First-principles data

DFT (PBE) predicts that an As substitutional (AsSe) in t-elemental selenium (1-in-27 replacement) has an average distance from the dopant site to its 2 nearest neighbors of 2.491 angstrom.
DFT (PBEsol) gives a Ga-for-Si substitution (GaSi) (site 3 of 9) in ordered Ge₀.₅Si₄.₅C [Pm] (1-in-18 replacement) (remark: doubtful) an average distance from the dopant site to its 2 nearest neighbors of 2.130 angstrom.
r2SCAN meta-GGA predicts that a Mg-for-Au substitution (MgAu) in LiAuTe (lithium gold telluride) [Fddd] (1-in-8 replacement) has an average distance from the dopant site to its 2 nearest neighbors of 2.716 angstrom and a ΔV_atom/V_atom of -3.050 %.
DFT (PBEsol) predicts that Br substituting for O (2-fold site) in TiO2 [Pnma] (1 in 16) has an average distance from the dopant site to its 2 nearest neighbors of 2.553 angstrom and a ΔV_atom/V_atom of -0.537 %.
DFT (PBE) gives O substituting for F in cubic perovskite KNiF3 [Pm-3m] (16.7% O) (remark: not the ground state) an average distance from the dopant site to its 2 nearest neighbors of 1.771 angstrom and a ΔV_atom/V_atom of -2.510 %.
DFT (PBE) predicts that a N-for-O substitution (NO) in Sr₂RuFeO₆ (strontium ruthenium iron oxide) [Fm3̄m] (16.7% N doping) (remark: not the ground state) has an average distance from the dopant site to its 2 nearest neighbors of 1.781 angstrom and a ΔV_atom/V_atom of -1.962 %.
r2SCAN+D3(BJ) predicts that a P-for-S substitution (PS) (site 1 of 4) in ZnTiAs₂S₈ [C2] (6.25% P doping) has an average distance from the dopant site to its 2 nearest neighbors of 2.088 angstrom and a ΔV_atom/V_atom of 3.259 %.
DFT (PBE) predicts that a Ga-for-Ge substitution (GaGe) (site 2 of 5) in ordered Ge₁.₂₅Si₀.₇₅C [Pm] (20% Ga doping) (remark: doubtful) has an average distance from the dopant site to its 2 nearest neighbors of 2.046 angstrom and a ΔV_atom/V_atom of -0.181 %.
DFT-LDA predicts that a Zn-for-Au substitution (ZnAu) in AuCuO (gold copper oxide) [Cmme] (1-in-8 replacement) has an average distance from the dopant site to its 2 nearest neighbors of 1.901 angstrom.
DFT (PBE) predicts that a S-for-F substitution (SF) in cesium sodium yttrium fluoride [Fm3̄m] (16.7% S doping) has an average distance from the dopant site to its 2 nearest neighbors of 2.769 angstrom and a ΔV_atom/V_atom of 13.01 %.